r2SCAN+rVV10 run on bare (100)-oriented silicon surface with asymmetric dimers in a primitive (2×2) pattern, surface Si atom (bonded to 3 Si, and to O of the adsorbate; 0.3 Å below the adsorbate-free surface's top heavy atom; one of 2 alike) beside reacted H2O2 (split into 2 × OH (on Si)), at a coverage of 0.85/nm² (remark: other products may be lower) finished: shortest bond length Si-Si = 2.36 Å, longest bond length Si-Si = 2.40 Å, bond length Si-O (to the adsorbate) = 1.67 Å